Computed values

Calculations on the reaction HfCpCl3* + SiH3* → HfCpCl2* + SiH3Cl* on Si-terminated HfSi(210) (axes b < c < a) with rev-vdW-DF2 yield a Hf-Cl bond length in the transition state (breaking bond) of 4.52 Å, a Cl-Si separation at the saddle point for the nascent bond of 2.71 Å, an absolute value of the transition-state imaginary frequency, frozen slab of 112 1/cm, a net adsorbate charge at the transition state from Bader analysis of -1.14 e and a ZPE correction to the forward barrier of -0.04 eV.